First-principles data

formula, space group, case, functional, result
(001)-oriented ZnAu2O4 surface, I41/amd, -, r2SCAN+U+rVV10, ionization potential 6.50 eV
yttrium indate, P63cm, neutral vacancy on the O sublattice, r2SCAN, net magnetic moment of the vacancy supercell relative to the pristine supercell 0.00 μB